DFT results

## AgCuPdSn in Pmn2₁, #31
rSCAN results
density of states N(E) averaged over approximately EF ± 0.4 eV: 0.343 states/eV per atom

## Fe₂CoPt₃Ni₂ in Pmm2, #25
rSCAN results
density of states N(E) averaged over approximately EF ± 0.4 eV: 0.513 states/eV per atom
spin polarisation in the vicinity of the Fermi level: -45.58 %
highest spin moment of any atom: 3.349 μ_B

## BaNi₂AsP in Cmmm, #65, (1,1) superlattice
PBE results
density of states N(E) averaged over approximately EF ± 0.4 eV: 0.690 states/eV per atom

## BaTaO₃ in Pm3̄m, #221
r2SCAN results
remark: doubtful
density of states N(E) averaged over approximately EF ± 0.4 eV: 0.227 states/eV per atom

## rock-salt aluminum arsenide in Fm3̄m, #225
PBEsol results
density of states N(E) averaged over approximately EF ± 0.4 eV: 0.388 states/eV per atom

## PtNiSi₂ in Pmn2₁, #31
r2SCAN results
remark: doubtful: the average over energy may be far from the value at the Fermi level itself, and can even change the other way
density of states N(E) averaged over approximately EF ± 0.4 eV: 0.272 states/eV per atom

## Ag2CuSn in Pm
PBEsol results
density of states N(E) averaged over approximately EF ± 0.4 eV: 0.265 states/eV per atom

## ordered Hf₀.₅Ti₀.₅Si in Cmmm, #65
r2SCAN+rVV10 results
density of states N(E) averaged over approximately EF ± 0.4 eV: 0.515 states/eV per atom